Simulation summary

formula & symmetry & system & method & r2SCAN+U+V max. site moment [μB] \\
\hline
Li$_{2}$VCl$_{6}$ & No. 148 & element: V & r2SCAN+U+V (U and V by linear response) & 1.09 \\